Simulation summary

## clean TiN(100), surface Ti atom (bonded to 5 N, and to N of the adsorbate; 0.1 Å below the adsorbate-free surface's top heavy atom) beside intact adsorbed HNMe2, coverage 0.86 per nm²
RPBE ΔSCF on r2SCAN+rVV10 geometries results
remark: its lab check passed, but had no case like this
EB(Ti 2p3/2) − EB(substrate Ti 2p3/2): 0.13 eV